With DFT (PBEsol), we obtain for tetragonal Sc5SiS4(110) surface (space group I4/m) (film thickness 11.6 Å) a work function of 2.83 eV. Calculations on monoclinic V2Mo2S4Te3Se (space group Pm) with TM yield a net magnetic moment of 0.14 μB/atom. With DFT-LDA, we obtain for orthorhombic MgNiO3 (space group Pnma) a density of states within about 0.4 eV of the Fermi level of 0.441 states/eV per atom. With PET-MAD-S 1.6+D3(BJ) (machine-learned potential), we obtain for monoclinic Hf3S2Se2Te2 (space group C2) a formation energy of -1.48 eV/atom. Calculations on a neutral C interstitial in SrW4O12 (space group Im-3m) (34-atom cell) with DFT (PBEsol) (remark: doubtful: the cell's symmetry or starting geometry may have kept it from a lower structure) yield a density of states within about 0.4 eV of the Fermi level of 0.351 states/eV per atom. With DFT (PBEsol), we obtain for monoclinic ScAu5 (space group C2/m) a formation energy of -0.42 eV/atom. With SevenNet-0 (machine-learned potential), we obtain for Sn_Ga (site 1 of 3) in orthorhombic La2Rh3PdGa4 (space group C222) (1 of 12 replaced) a substitution energy of 0.20 eV. Calculations on a (110)-oriented film of K2Li2SnTe4 (~9 Å thick, indexed on the ordered crystal's axes, outermost Te replaced by S) with HSE06 hybrid DFT yield a calculated smallest direct gap of 2.389 eV.